Simulation summary

| Compound | System | Method | Remark | log10 of the reactive uptake coefficient at 300 °C, excluding site blocking by the layer |
|---|---|---|---|---|
| the reaction MoOCl4* → MoOCl3* + Cl* on Mo(110) precovered with 7.1 CH3 per nm² | 1.12 nm² cell | harmonic transition-state theory on optB88-vdW//rev-vdW-DF2 | the same calculation in rev-vdW-DF2 missed its lab check on clean surfaces' barriers; the barrier may be too high, as the path starts above the reactants' lowest state; the layer rearranges into a higher form than its reference, and a lower one may exist; may be too fast, as any rise to the separated fragments isn't counted | 0.0 |
| reaction Ru(cymene)(chd)* → Ru(cyclo[CH2CHCHCHCHCH])(cymene)* + H* on Ru(0001) precovered with 10.1 H per nm² | 1.59 nm² cell, chd: 1,3-cyclohexadiene, cymene: p-cymene | harmonic transition-state theory on rev-vdW-DF2 | this method missed its lab check on clean surfaces' barriers; the search may have missed a lower arrangement of the layer; any barrier to entering the layer is left out; may be too fast, as any rise to the separated fragments isn't counted | 0.0 |
| dissociation of adsorbed Rh(CH$_2$CHCH$_2$)$_3$ into adsorbed Rh(CH$_2$CHCH$_2$)$_2$(CH$_2$CHCH) and H on O-precovered Rh(111) (5.1 O atoms per nm²) | surface cell area 1.57 nm² | harmonic transition-state theory on RPBE//rev-vdW-DF2 | any barrier to entering the layer is left out; may be too fast, as any rise to the separated fragments isn't counted | -15.2 |